DFT results

Nb3VC2N2 (space group Pmm2, No. 25) by PET-OMat-S (machine-learned potential) -> energy of formation -0.73 eV/atom
NbRuNiCu (space group Pmmm, No. 47) by r²SCAN -> lattice constant a 3.517 Å, lattice constant b 3.766 Å, lattice constant c 3.987 Å, density 9.943 g/cm³, mean distance to the nearest neighbour 2.576 Å
CaMgGa2Al (space group I-4m2, No. 119) by HSE -> calculated band gap 0.00 eV
ordered MoSi0.5Ge1.5 (space group Cm, No. 8) by DFT-LDA (remark: doubtful: it includes the strain energy of another functional's geometry) -> energy of formation -0.30 eV/atom
Mg2CdHg4S7 (space group R3m, No. 160) by GGA-PBEsol -> elastic constant C33 89.86 GPa, elastic constant C44 14.33 GPa, Poisson's ratio (Hill average) 0.373, longitudinal speed of sound in a polycrystal 3.755 km/s, transverse speed of sound in a polycrystal 1.692 km/s, elastic Debye temperature 195.7 K
Be2SnGeP4 (space group I-4, No. 82) by PET-OMAD-S (machine-learned potential) -> bulk modulus 80 GPa
Zr2LiAu (space group P4/mmm, No. 123) by GGA-PBEsol -> density 8.743 g/cm³, mean distance to the nearest neighbour 2.952 Å, lattice constant a 4.175 Å, lattice constant c 4.211 Å, mean distance from the Li site to its 12 nearest neighbours 2.960 Å
PtNiAl2 (space group P4/mmm, No. 123) by HSE -> density of states within about 0.2 eV of the Fermi level 0.280 states/eV per atom, mean Fermi velocity 9.252 10⁵ m/s
TiMo3S4Te4 (space group P3m1, No. 156), uniaxially strained by +1% along [11-20] by r2SCAN+D3(BJ) -> mean transverse strain -0.258 %
Cd3ZnSe4 (space group P3m1) by r²SCAN -> lowest optical phonon at the zone centre (negative if imaginary) 28.39 cm⁻¹, mean lattice thermal conductivity at 300 K 4.668 W/(m K), lattice thermal conductivity across the c axis at 300 K 4.702 W/(m K), lattice thermal conductivity along the c axis at 300 K 4.600 W/(m K), mean lattice thermal conductivity at 300 K with a single isotope of each element 4.764 W/(m K)
Pb2SnI6 (space group R-3m) by r2SCAN+rVV10 -> lowest optical phonon at the zone centre (negative if imaginary) 13.19 cm⁻¹
GeSi8C (space group R3m, No. 160) by PET-OMat-S (machine-learned potential) (remark: without LO-TO splitting) -> top optical phonon 731 cm-1
VIr (space group P21/m, No. 11) by HSEsol -> density of states within about 0.2 eV of the Fermi level 0.682 states/eV per atom, mean Fermi velocity 4.356 10⁵ m/s
NiPt2Au9 (space group C2/m, No. 12), ε_biax = -1.5% in the (001) plane by GGA-PBEsol -> density of states within about 0.4 eV of the Fermi level 0.519 states/eV per atom, energy relative to the unstrained cell 5.455 meV/atom, mean in-plane stress, positive in tension -3.940 GPa
PtCu4 (space group I4/m, No. 87) by r²SCAN -> energy of formation -0.11 eV/atom
LaGaOSe2 (space group Pbcm, No. 57) by r²SCAN -> energy of formation -2.03 eV/atom
Sc2SbTe (space group R3m, No. 160) by GGA-PBEsol -> longitudinal speed of sound in a polycrystal 4.577 km/s, transverse speed of sound in a polycrystal 2.568 km/s, elastic Debye temperature 292.0 K
Ti3HfCu2 (space group P4/mmm) by optPBE-vdW -> net moment 0.19 μB/atom
CsYSTe (space group R3m, No. 160) by GGA-PBEsol (remark: without LO-TO splitting) -> top optical phonon 231 cm-1
In2GaAsSb2 (space group P-4m2, No. 115) by r²SCAN -> lattice constant a 4.432 Å, lattice constant c 18.83 Å, density 5.548 g/cm³, mean distance to the nearest neighbour 2.683 Å, shortest distance from Ga to its first shell of neighbours 2.671 Å, longest distance from Ga to its first shell of neighbours 2.679 Å
RaAu2F6 (space group Immm, No. 71) by GGA-PBEsol -> volume 18.0 Å³/atom
cubic antiperovskite lithium oxide bromide by GGA-PBEsol -> mean electron mass 0.39 m_e
LuRhPtAu (space group Pmmm, No. 47) by SCAN+rVV10 -> energy of formation -0.93 eV/atom
Ga3Al3N2As4 (space group P3m1, No. 156) by r²SCAN -> density 4.557 g/cm³, mean distance to the nearest neighbour 2.201 Å, lattice constant a 3.761 Å, lattice constant c 18.38 Å, mean distance from the Ga site to its first shell of neighbours 2.257 Å